Simulation summary

Si: silicon with 1 C and 2 In added, and 2 Si removed, structure b70085
functional: PBEsol
E − E_start: -1.30 eV